Simulation summary

ScRhGa5 (P4/mmm), neutral Rh vacancy, 28-atom cell, from the pure elements | r2SCAN | defect formation energy: 2.38 eV
Rb2KTeH (P4/mmm), neutral K interstitial, 40-atom cell, from the pure elements | TM (remark: doubtful: it includes the strain energy of another functional's geometry) | defect formation energy: 2.34 eV
triclinic Zr7C2N5 (P-1, #2), H_i (q = 0) defect, 28-atom supercell, referenced to the pure elements | PBEsol | defect formation energy: 1.15 eV
ZrPd14Bi (P4/mmm), neutral N interstitial, 32-atom cell, from the pure elements | MACE-MPA-0 (machine-learned potential) | defect formation energy: 1.64 eV
monoclinic Sc6AlN7 (C2/m, #12), V_Sc (q = 0) defect (site 3 of 3), 42-atom supercell, referenced to the pure elements | HSE06 (remark: doubtful: it includes the strain energy of another functional's geometry) | defect formation energy: 11.39 eV
triclinic As2OS2 (P1, #1), V_O (q = 0) defect (site 2 of 2), 30-atom supercell, referenced to the pure elements | rVV10 | defect formation energy: 2.73 eV
hexagonal LuFe2 (P6_3/mmc, #194), V_Fe (q = 0) defect (site 1 of 2), 36-atom supercell, Fe-rich conditions | PBEsol | defect formation energy: 2.44 eV
orthorhombic TaCoSi (Pnma, #62), V_Co (q = 0) defect, 24-atom supercell, referenced to the pure elements | r2SCAN | defect formation energy: 2.22 eV
Mn4AuC2As (P-6m2), neutral Mn vacancy (site 2 of 2), 32-atom cell, from the pure elements | r2SCAN | defect formation energy: 2.51 eV
hexagonal MgTa3B8 (P6/mmm, #191), V_B (q = 0) defect (site 2 of 2), 48-atom supercell, referenced to the pure elements | PET-OMat-S (machine-learned potential) | defect formation energy: 0.55 eV
tetragonal AgHg2InS4 (I-42m, #121), O_i (q = 0) defect, 32-atom supercell, referenced to the pure elements | r2SCAN | defect formation energy: -0.27 eV
tetragonal Pt2Pd3Cu (P4/mmm, #123), N_i (q = 0) defect, 54-atom supercell, referenced to the pure elements | PBEsol | defect formation energy: 1.77 eV